Simulation summary

Within rev-vdW-DF2, the loss of one H atom from adsorbed CH3CH2OH to the Ir(111) surface, leaving CH2CH2OH* and H*, at a CO precoverage of 7.8 per nm² (1.03 nm² cell) (remark: the barrier may be too high, as the path starts above the reactants' lowest state; the layer rearranges into a higher form than its reference, and a lower one may exist) is found to have a length of the breaking C-H bond in the transition state of 1.50 angstrom, a ν‡ (magnitude of the imaginary frequency, fixed slab) of 827 cm^-1, a Bader charge on the adsorbate in the transition state (net) of 0.16 e and a ΔE_ZPE‡ for the forward reaction of -0.12 eV.